First-principles data

α-cristobalite SiO2(101) with 4.9 single silanols per nm², etch step (*CH2)Si(CH3)3 + HF(g) + H2O(g) → *CH3 + H2O(g) + SiF(CH3)3(g) (HF breaking the last Si-C back bond, with H2O as the proton's relay), 1.63 nm² cell; r2SCAN+rVV10 (remark: this method missed its lab check on barriers); ΔE‡ relative to the adsorbed reactants 1.49 eV; TS energy relative to isolated reactants 0.03 eV; E_a,rev (from adsorbed products) 2.23 eV; overall energy barrier (largest increase from any state to a subsequent one, including desorption) 1.49 eV